methylated a-SiO2 representing SiOCH, with surface densities of 2.8 nm⁻² for Si-CH3 and 1.4 nm⁻² for OH, reaction O-H* + SiH3Cl → O-SiH3* + HCl, 1.45 nm² surface unit cell, gas-phase pressure of 10 Pa by transition-state theory on optB88-vdW//r2SCAN+rVV10 (remark: r2SCAN+rVV10 missed its lab check on sticking probabilities; one patch of a glass that a learned potential made; the slab may have a lower form) -> log10 of the net rate per site in s⁻¹, ignoring competing reactions (150 °C) -7.0, log10 of the net rate per site in s⁻¹, ignoring competing reactions (250 °C) -5.6, log10 of the net rate per site in s⁻¹, ignoring competing reactions (350 °C) -4.6, log10 of the net rate per site in s⁻¹, ignoring competing reactions (450 °C) -3.8
clean tungsten (110) surface, reaction AlMe3 → C3H8Al* + H* (by C-H scission; AlMe3 = trimethylaluminium) at a full inhibitor layer of butanethiol (bound by BuSH → C4H9* + S* + ½ H2; 2.7 per nm²), 1.48 nm² surface unit cell, gas-phase pressure of 10 Pa by transition-state theory on optB88-vdW//r2SCAN+rVV10 (remark: not checked against measurements; its electronic state is in doubt; the inhibitors move aside, over an unknown barrier; with estimated vibrations) -> log10 of the net rate per site in s⁻¹, ignoring competing reactions (150 °C) -5.7, log10 of the net rate per site in s⁻¹, ignoring competing reactions (250 °C) -5.0, log10 of the net rate per site in s⁻¹, ignoring competing reactions (350 °C) -4.5
clean ruthenium (0001) surface, reaction Ru(tmm)(CO)3 → Ru(tmm)(CO)2* + CO* (Ru(tmm)(CO)3 = tricarbonyl(trimethylenemethane)ruthenium) at a full inhibitor layer of trimethoxy(propyl)silane (bound by Si(nPr)(OMe)3 → SiC6H15O3* + ½ H2; 1.9 per nm²), less one molecule per cell,, 1.57 nm² surface unit cell, gas-phase pressure of 10 Pa by transition-state theory on rev-vdW-DF2//r2SCAN+rVV10 (remark: not checked against measurements; other bonds change too; with estimated vibrations) -> log10 of the net rate per site in s⁻¹, ignoring competing reactions (150 °C) 4.2, log10 of the net rate per site in s⁻¹, ignoring competing reactions (250 °C) 4.2, log10 of the net rate per site in s⁻¹, ignoring competing reactions (350 °C) 4.1
amorphous HfO2 surface with an OH density of 6.7 nm⁻², reaction O-[C3H9Si]* + Ru(EtCp)2 → O-Ru(EtCp)* + [C3H9Si]EtCp (Ru(EtCp)2 = bis(ethylcyclopentadienyl)ruthenium) at a full inhibitor layer of (dimethylamino)trimethylsilane (bound by SiMe3(NMe2) + H* → SiC3H9* + C2H7N; 2.5 per nm²), 1.19 nm² surface unit cell, gas-phase pressure of 10 Pa by transition-state theory on rev-vdW-DF2//r2SCAN+rVV10 (remark: not checked against measurements; from a constrained structure, not a true saddle; one patch of a glass that a learned potential made; the final products' energy is unknown; with estimated vibrations) -> log10 of the net rate per site in s⁻¹, ignoring competing reactions (150 °C) -52.3, log10 of the net rate per site in s⁻¹, ignoring competing reactions (250 °C) -42.6, log10 of the net rate per site in s⁻¹, ignoring competing reactions (350 °C) -36.1
amorphous Al2O3 with 7.2 F per nm², reaction F* + RuO4 → RuO4F* (bound by one of its O in the place of that F), 1.11 nm² cell, gas at 10 Pa by transition-state theory on optB88-vdW//r2SCAN+rVV10 (remark: r2SCAN+rVV10 missed its lab check on sticking probabilities; one patch of a glass that a learned potential made; the product can fall back, so it assumes a further step that takes 1 s; the slab has a lower form) -> log10 of the net rate per site in s⁻¹, ignoring competing reactions (150 °C) -11.9, log10 of the net rate per site in s⁻¹, ignoring competing reactions (250 °C) -12.1, log10 of the net rate per site in s⁻¹, ignoring competing reactions (350 °C) -12.2, log10 of the net rate per site in s⁻¹, ignoring competing reactions (450 °C) -12.3
clean cobalt (0001) surface, reaction Ru(EtCp)2 → C14H17Ru* + H* (by C-H scission; Ru(EtCp)2 = bis(ethylcyclopentadienyl)ruthenium) at a full inhibitor layer of aniline (bound by aniline → C6H6N* + ½ H2; 2.0 per nm²), less one molecule per cell,, 1.47 nm² surface unit cell, gas-phase pressure of 10 Pa by transition-state theory on optB88-vdW//r2SCAN+rVV10 (remark: not checked against measurements; an unconfirmed saddle; assumes that the H is carried off; with estimated vibrations) -> log10 of the net rate per site in s⁻¹, ignoring competing reactions (150 °C) 4.2, log10 of the net rate per site in s⁻¹, ignoring competing reactions (250 °C) 4.1, log10 of the net rate per site in s⁻¹, ignoring competing reactions (350 °C) 4.0
a-Si3N4 with 4.3 NH2/nm² and 4.3 NH/nm², reaction Ru(chd)(CO)3 → Ru(chd)(CO)2* + CO (Ru(chd)(CO)3 = tricarbonyl(1,3-cyclohexadiene)ruthenium) at a full inhibitor layer of acetylacetone (enol) (bound by Hacac + NH2* → C5H7O2* + NH3; 3.4 per nm²), 1.16 nm² surface unit cell, gas-phase pressure of 10 Pa by transition-state theory on rev-vdW-DF2//r2SCAN+rVV10 (remark: not checked against measurements; from a constrained structure, not a true saddle; its edge-sharing tetrahedra may be unusually reactive; one patch of a glass that a learned potential made; the final products' energy is unknown; the slab has a lower form; with estimated vibrations) -> log10 of the net rate per site in s⁻¹, ignoring competing reactions (150 °C) -62.7, log10 of the net rate per site in s⁻¹, ignoring competing reactions (250 °C) -50.8, log10 of the net rate per site in s⁻¹, ignoring competing reactions (350 °C) -42.8
amorphous WO3 with 4.1 OH/nm² (model of the native oxide on W), reaction O-H* + MoCp2H2 → O-MoH(C5H5)2* + H2 (MoCp2H2 = bis(cyclopentadienyl)dihydridomolybdenum), 1.46 nm² surface unit cell, gas-phase pressure of 10 Pa by transition-state theory on optB88-vdW//r2SCAN+rVV10 (remark: r2SCAN+rVV10 missed its lab check on sticking probabilities; an upper limit; from a constrained structure, not a true saddle; its electronic state is in doubt; one patch of a glass that a learned potential made; with estimated vibrations) -> log10 of the net rate per site in s⁻¹, ignoring competing reactions (150 °C) -15.9, log10 of the net rate per site in s⁻¹, ignoring competing reactions (250 °C) -11.1, log10 of the net rate per site in s⁻¹, ignoring competing reactions (350 °C) -9.4, log10 of the net rate per site in s⁻¹, ignoring competing reactions (450 °C) -8.3
(2×1)-reconstructed Si0.5Ge0.5(100) with each dimer atom capped by one H, reaction Ru(tmm)(CO)3 → Ru(tmm)(CO)2* + CO (Ru(tmm)(CO)3 = tricarbonyl(trimethylenemethane)ruthenium), 1.22 nm² surface unit cell, gas-phase pressure of 10 Pa by transition-state theory on rev-vdW-DF2//r2SCAN+rVV10 (remark: this method missed its lab check on sticking probabilities; one random arrangement of the alloy; with estimated vibrations) -> log10 of the net rate per site in s⁻¹, ignoring competing reactions (150 °C) -18.7, log10 of the net rate per site in s⁻¹, ignoring competing reactions (250 °C) -15.3, log10 of the net rate per site in s⁻¹, ignoring competing reactions (350 °C) -12.9, log10 of the net rate per site in s⁻¹, ignoring competing reactions (450 °C) -11.2
clean copper (111) surface, reaction HfCl4 → HfCl3* + Cl* at a full inhibitor layer of 1,3-dimethylimidazol-2-ylidene (bound by IMe → C5H7N2* + ½ H2; 3.4 per nm²), less one molecule per cell,, 1.48 nm² surface unit cell, gas-phase pressure of 10 Pa by transition-state theory on optB88-vdW//r2SCAN+rVV10 (remark: not checked against measurements; the inhibitors move aside, over an unknown barrier; the product can fall back, so it assumes a further step that takes 1 s; with estimated vibrations) -> log10 of the net rate per site in s⁻¹, ignoring competing reactions (150 °C) -2.9, log10 of the net rate per site in s⁻¹, ignoring competing reactions (250 °C) -4.7, log10 of the net rate per site in s⁻¹, ignoring competing reactions (350 °C) -5.9
Cu2O(100) with 5.6 bridging OH per nm² (a model of copper's native oxide), reaction Hf(NMe2)4 → Hf(NMe2)3* + NMe2* (Hf(NMe2)4 = tetrakis(dimethylamido)hafnium) at a full inhibitor layer of bis(dimethylamino)dimethylsilane (bound by SiMe2(NMe2)2 + H* → SiC4H12N* + C2H7N; 1.4 per nm²), 1.43 nm² cell, gas at 10 Pa by transition-state theory on HSE06-D3(BJ)//r2SCAN+rVV10 (remark: not checked against measurements; from a constrained structure, not a true saddle; in the adsorbed product the ligand only bridges to the surface; the product can fall back, so it assumes a further step that takes 1 s; with estimated vibrations) -> log10 of the net rate per site in s⁻¹, ignoring competing reactions (150 °C) -35.7, log10 of the net rate per site in s⁻¹, ignoring competing reactions (250 °C) -32.4, log10 of the net rate per site in s⁻¹, ignoring competing reactions (350 °C) -30.2
bare TiN(100) slab, reaction [C2H2N3]* + Ru(tmm)(CO)3 → [C2H2N3]Ru(tmm)(CO)2* + CO (Ru(tmm)(CO)3 = tricarbonyl(trimethylenemethane)ruthenium) at a full inhibitor layer of 1,2,4-triazole (bound by triazole → C2H2N3* + ½ H2; 5.6 per nm²), 1.78 nm² surface unit cell, gas-phase pressure of 10 Pa by transition-state theory on r2SCAN+rVV10 (remark: not checked against measurements; its electronic state is in doubt; with estimated vibrations) -> log10 of the net rate per site in s⁻¹, ignoring competing reactions (150 °C) -10.3, log10 of the net rate per site in s⁻¹, ignoring competing reactions (250 °C) -8.8, log10 of the net rate per site in s⁻¹, ignoring competing reactions (350 °C) -7.7
hydroxylated (-111) surface of monoclinic ZrO2, with 4.5 bridging OH groups per nm², reaction [C6H6N]* + Hf(NMe2)4 → NMe2* + [C6H6N]Hf(NMe2)3* (Hf(NMe2)4 = tetrakis(dimethylamido)hafnium) at a full inhibitor layer of aniline (bound by aniline + OH* → C6H6N* + H2O; 2.3 per nm²), 1.33 nm² surface unit cell, gas-phase pressure of 10 Pa by transition-state theory on r2SCAN+rVV10 (remark: not checked against measurements; from a constrained structure, not a true saddle; in the adsorbed product the ligand only bridges to the surface; the product can fall back, so it assumes a further step that takes 1 s; the top may be a constrained point on the way into the layer; with estimated vibrations) -> log10 of the net rate per site in s⁻¹, ignoring competing reactions (150 °C) -12.9, log10 of the net rate per site in s⁻¹, ignoring competing reactions (250 °C) -14.5, log10 of the net rate per site in s⁻¹, ignoring competing reactions (350 °C) -15.6
amorphous Ta2O5 surface with an OH density of 4.7 nm⁻², reaction [C6H6N]* + MoCl5 → Cl* + [C6H6N]MoCl4 at a full inhibitor layer of aniline (bound by aniline + OH* → C6H6N* + H2O; 3.9 per nm²), less one molecule per cell,, 1.27 nm² surface unit cell, gas-phase pressure of 10 Pa by transition-state theory on rev-vdW-DF2//r2SCAN+rVV10 (remark: not checked against measurements; an unconfirmed saddle; in the adsorbed product the ligand only bridges to the surface; one patch of a glass that a learned potential made; the adsorbed precursor is ionized, so this holds only at about one per cell; the separated products may be too high; the slab has a lower form; with estimated vibrations) -> log10 of the net rate per site in s⁻¹, ignoring competing reactions (250 °C) -0.2, log10 of the net rate per site in s⁻¹, ignoring competing reactions (400 °C) -0.4, log10 of the net rate per site in s⁻¹, ignoring competing reactions (550 °C) -0.4
amorphous TiO2 with 4.1 OH per nm², reaction Ru(dmbd)(CO)3 → Ru(dmbd)(CO)2* + CO (Ru(dmbd)(CO)3 = tricarbonyl(2,3-dimethylbutadiene)ruthenium), 1.46 nm² cell, gas at 10 Pa by transition-state theory on rev-vdW-DF2//r2SCAN+rVV10 (remark: this method missed its lab check on sticking probabilities; one patch of a glass that a learned potential made; with estimated vibrations) -> log10 of the net rate per site in s⁻¹, ignoring competing reactions (150 °C) -12.8, log10 of the net rate per site in s⁻¹, ignoring competing reactions (250 °C) -10.6, log10 of the net rate per site in s⁻¹, ignoring competing reactions (350 °C) -9.0, log10 of the net rate per site in s⁻¹, ignoring competing reactions (450 °C) -7.9
bare Mo(110), reaction C4H10O3P* + H2O → BuPO3H2 + OH* at a full inhibitor layer of butylphosphonic acid (bound by BuPO3H2 → PC4H10O3* + ½ H2; 5.9 per nm²), 1.54 nm² cell, gas at 10 Pa by transition-state theory on r2SCAN+rVV10 (remark: this method missed its lab check on layers' densities and losses; a higher saddle may lie on the way; includes a rearrangement of the surface; other bonds change too; the loss may only thin the layer) -> log10 of the net rate per site in s⁻¹, ignoring competing reactions (150 °C) -6.5, log10 of the net rate per site in s⁻¹, ignoring competing reactions (250 °C) -5.2, log10 of the net rate per site in s⁻¹, ignoring competing reactions (350 °C) -4.2, log10 of the net rate per site in s⁻¹, ignoring competing reactions (450 °C) -3.5
amorphous MoO3 with 4.1 OH/nm² (model of the native oxide on Mo), reaction O-[C6H11]* + MoCl5 → O-MoCl4* + [C6H11]Cl at a full inhibitor layer of 3-hexyne (bound by hexyne + H* → C6H11*; 2.7 per nm²), 1.46 nm² surface unit cell, gas-phase pressure of 10 Pa by transition-state theory on optB88-vdW//r2SCAN+rVV10 (remark: not checked against measurements; a structure isn't fully relaxed; from a constrained structure, not a true saddle; one patch of a glass that a learned potential made; with estimated vibrations) -> log10 of the net rate per site in s⁻¹, ignoring competing reactions (250 °C) -21.2, log10 of the net rate per site in s⁻¹, ignoring competing reactions (400 °C) -16.8, log10 of the net rate per site in s⁻¹, ignoring competing reactions (550 °C) -14.0